Simulation summary

SnSi2Ge3 in P3m1, Bi substituting for Sn, 1 in 4 / PBEsol / average DOS within approximately ±0.4 eV of the Fermi level 0.167 states/eV per atom
cubic Rh₂Bi in Fm3̄m, Ge-on-Bi substitution (GeBi), substituted fraction x = 1/8 / PBEsol / average DOS within approximately ±0.4 eV of the Fermi level 0.592 states/eV per atom
tetragonal CoNi₃Al₄ in P4/mmm, Pt-on-Ni substitution (PtNi) (next to 8 Al and 6 Ni), 16.7% Pt-doped, under +1.5% (001) epitaxial strain / PBEsol / average DOS within approximately ±0.4 eV of the Fermi level 0.547 states/eV per atom / spin polarization near EF -2.17 % / net μ_spin per cell 0.262 μB / maximum atom-resolved spin moment 0.101 μB
PdTeSe in P3m1 / PBE / average DOS within approximately ±0.4 eV of the Fermi level 0.435 states/eV per atom